Crystal  Symmetry  Method  Remark  Excess enthalpy over a mechanical mixture of P3m1 PtSSe and P3m1 ZrSSe [meV atom⁻¹]
ZrPt3S4Se4  P3m1  HSE06+D3(BJ)  doubtful: the cell and its end members may not have kept one structure  79.11